Within HSE06+D3, orthorhombic NaZnP (#62) is found to have a formation energy of -0.54 eV per atom.

triclinic TaWO5(ClO2) (#2) was studied in r2SCAN+rVV10, where its formation energy equals -1.95 eV per atom.